DFT results

According to r2SCAN ΔSCF on r2SCAN+rVV10 geometries, an O atom (in C3H6O2; bonded to H and C) of reacted EtCOOH (inserted into a surface Si-Si bond) on 2×1-reconstructed Si(100) slab with both atoms of every dimer singly H-terminated (coverage 0.85 per nm²) (remark: other products may be lower) has a core-level O 1s binding energy (from the vacuum level of the adsorbate-free surface, calibrated to one measured line) of 537.54 eV. According to PBEsol ΔSCF on r2SCAN+rVV10 geometries, a surface O atom (bonded to H and Al, and to W of the adsorbate; 0.1 Å below the adsorbate-free surface's top heavy atom) beside intact adsorbed WF6 on amorphous Al<sub>2</sub>O<sub>3</sub> with a surface OH density of 7.2 nm⁻² (coverage 0.90 per nm²) (remark: its lab check passed, but had no case like this; one small patch, and a learned potential made the glass; the surface is metastable, as it has a lower form; a bond of the surface opens) has a core-level O 1s binding energy (from the vacuum level of the adsorbate-free surface, calibrated to one measured line) of 538.09 eV and a core-level O 1s binding-energy shift (relative to the substrate's own line) of 2.04 eV. According to r2SCAN ΔSCF on r2SCAN+rVV10 geometries, a surface O atom (bonded to 2 Zn, and to Hf of the adsorbate; accepting an H bond from O; 1.7 Å below the adsorbate-free surface's top heavy atom) beside intact adsorbed HfCl4 on amorphous InGaZnO<sub>4</sub> with a surface OH density of 6.9 nm⁻² (coverage 0.86 per nm²) (remark: its lab check passed, but had no case like this; one small patch, and a learned potential made the glass; the surface is metastable, as it has a lower form; a bond of the surface opens) has a core-level O 1s binding energy (from the vacuum level of the adsorbate-free surface, calibrated to one measured line) of 534.57 eV, a core-level O 1s binding-energy shift (relative to the substrate's own line) of 0.02 eV, an initial-state part of the O 1s shift (relative to the substrate's own line) of -0.17 eV and a final-state (screening) part of the O 1s shift (relative to the substrate's own line) of 0.19 eV. At the HSE06 ΔSCF on r2SCAN+rVV10 geometries level, an O atom (in a molecule with no bond to the surface; bonded to C and Si; one of 2 alike) of intact adsorbed (3-aminopropyl)triethoxysilane on OH-terminated α-cristobalite SiO<sub>2</sub>(101) bearing 4.9 single Si–OH groups per square nanometer (coverage 0.61 per nm²) (remark: its lab check passed, but had no case like this) shows a core-level O 1s binding energy (from the vacuum level of the adsorbate-free surface, calibrated to one measured line) of 537.44 eV and a core-level O 1s binding-energy shift (relative to the substrate's own line) of -0.51 eV. At the PBEsol ΔSCF on r2SCAN+rVV10 geometries level, an O atom (bonded to Mo, and to Hf of the surface) of intact adsorbed MoO2Cl2 on hydroxylated monoclinic HfO<sub>2</sub> (-111) facet with 2.3 terminal OH and 2.3 μ-OH groups per nm² (coverage 0.76 per nm²) (remark: its lab check passed, but had no case like this) shows a core-level O 1s binding energy (from the vacuum level of the adsorbate-free surface, calibrated to one measured line) of 536.00 eV and a core-level O 1s binding-energy shift (relative to the substrate's own line) of 0.65 eV. At the PBEsol ΔSCF on r2SCAN+rVV10 geometries level, a surface O atom (bonded to 3 Zr; 0.4 Å below the surface's top heavy atom; one of 6 alike) of bare (-111) surface of monoclinic ZrO<sub>2</sub> (remark: its lab check passed, but had no case like this) shows a core-level O 1s binding energy (from the vacuum level, calibrated to one measured line) of 535.07 eV and a core-level O 1s binding-energy shift (relative to the substrate's own line) of -0.27 eV. At the r2SCAN ΔSCF on r2SCAN+rVV10 geometries level, an O atom (bonded to H and C, and to Si of the surface; donating an H bond to O) of intact adsorbed hexafluoroacetylacetone (enol) on bare NiSi(010), in the setting Pnma, whose b is the shortest axis (coverage 0.89 per nm²) (remark: its lab check passed, but had no case like this; the thin slab distorts; the surface is metastable, as it has a lower form) shows a core-level O 1s binding energy (from the Fermi level, calibrated to one measured line) of 533.73 eV. According to r2SCAN ΔSCF on r2SCAN+rVV10 geometries, a surface O atom (bonded to H and 2 Zn; accepting an H bond from O; 0.2 Å above the adsorbate-free surface's top heavy atom) beside reacted acetic acid (split into C2H3O2 (on Zn) and H (on O)) on hydroxylated wurtzite ZnO(0001), with 5.6 bridging OH per nm² (coverage 0.92 per nm²) (remark: the slab has an unscreened polarization field; the slab's own field lowers the top's lines by roughly 0.2 eV against the substrate's; other products may be lower) has a core-level O 1s binding energy (from the vacuum level of the adsorbate-free surface, calibrated to one measured line) of 534.72 eV, a core-level O 1s binding-energy shift (relative to the substrate's own line) of 1.45 eV and an initial-state part of the O 1s shift (relative to the substrate's own line) of 0.40 eV. According to r2SCAN ΔSCF on r2SCAN+rVV10 geometries, a surface O atom (bonded to 3 Mo, and to Al of the adsorbate; 0.2 Å above the adsorbate-free surface's top heavy atom; one of 2 alike) beside reacted AlMe2(OiPr) (split into C4H10AlO (on Mo and O) and CH3 (on Mo)) on p(2×1)-O/Mo(110) (0.5 ML, threefold hollow) (coverage 0.89 per nm²) (remark: its lab check passed, but had no case like this; other products may be lower) has a core-level O 1s binding energy (from the Fermi level, calibrated to one measured line) of 530.83 eV. At the PBEsol ΔSCF on r2SCAN+rVV10 geometries level, an O atom (bonded to Mo, and to Ru of the surface; one of 2 alike) of intact adsorbed MoO2Cl2 on bare Ru(0001) (coverage 0.99 per nm²) (remark: its lab check passed, but had no case like this; partly dissociated, with a bond stretched by over 18%; at best metastable, as a reacted form is lower) shows a core-level O 1s binding energy (from the Fermi level, calibrated to one measured line) of 530.04 eV. According to r2SCAN ΔSCF, an O atom (bonded to 3 Al at 1.73 to 1.95 Å; 3.4 Å into the amorphous Al2O3 from the electrode's outer plane) in a stack of amorphous Al2O3 between Mo(110) electrodes with 6.2 more O per nm² (remark: atoms' shifts narrowly missed their lab check; one small model of the interface; the stack has a lower, rebuilt form; the oxide's binding energies are probably too high) has a core-level O 1s binding energy (from the Fermi level, calibrated to one measured line) of 531.49 eV. At the HSE06 ΔSCF on r2SCAN+rVV10 geometries level, a surface O atom (bonded to 3 Ti, and to Mo of the adsorbate; 1.3 Å below the adsorbate-free surface's top heavy atom) beside the adsorbed product of the step MoO2Cl2 → MoO2Cl* + Cl* on clean rutile TiO<sub>2</sub>(110) surface (coverage 0.87 per nm²) (remark: its lab check passed, but had no case like this; the product may have lower forms) shows a core-level O 1s binding energy (from the vacuum level of the adsorbate-free surface, calibrated to one measured line) of 536.20 eV and a core-level O 1s binding-energy shift (relative to the substrate's own line) of 0.06 eV. At the LAK ΔSCF on r2SCAN geometries level, an O atom (bonded to 2 Hf at 1.96 to 2.00 Å and 1 Ti at 2.05 Å; 2.9 Å from the defect's centre; 2.0 Å into the monoclinic HfO2(010) from the electrode's outer plane) at O on N's site (in the electrode's outer plane) in a stack of TiN(001)/m-HfO<sub>2</sub>(010)/TiN(001) stack (remark: atoms' shifts narrowly missed their lab check; one small model of the interface; the stack has a lower, rebuilt form; the oxide's binding energies are probably too high) shows a core-level O 1s binding energy (from the Fermi level, calibrated to one measured line) of 531.13 eV. According to PBEsol ΔSCF on HSE06 geometries, the mean line of the regular O atoms inside the amorphous HfO2 in a stack of amorphous HfO<sub>2</sub>/amorphous InGa<sub>3</sub>Zn<sub>2</sub>O<sub>8</sub> heterostructure (remark: one small model of the interface; includes this model's interface dipole) has a core-level O 1s binding energy (from the valence band maximum of amorphous InGa3Zn2O8, calibrated to one measured line) of 528.40 eV. According to RPBE ΔSCF on r2SCAN+rVV10 geometries, an O atom (in C2H5O; bonded to C, and to W of the surface) of reacted Si(OEt)4 (split into C6H15O3Si (on W) and C2H5O (on W)) on bare W(110) (coverage 0.88 per nm²) (remark: its lab check passed, but had no case like this; other products may be lower) has a core-level O 1s binding energy (from the Fermi level, calibrated to one measured line) of 531.08 eV. According to RPBE ΔSCF on r2SCAN+rVV10 geometries, an O atom (in CO; bonded to C) of reacted COS (split into CO (on Ir) and S (on Ir)) on (111) surface of iridium with 25% of its fcc hollows occupied by oxygen in a 2×2 superstructure (coverage 0.98 per nm²) (remark: its lab check passed, but had no case like this; other products may be lower) has a core-level O 1s binding energy (from the Fermi level, calibrated to one measured line) of 532.13 eV. According to PBEsol ΔSCF on r2SCAN+rVV10 geometries, an O atom (in C4MoO4; bonded to C and Mo) of reacted Mo(CO)6 (split into C4MoO4 (on Rh) and 2 × CO (on Rh)) on bare Rh(111) (coverage 1.01 per nm²) (remark: its lab check passed, but had no case like this; other products may be lower) has a core-level O 1s binding energy (from the Fermi level, calibrated to one measured line) of 530.98 eV.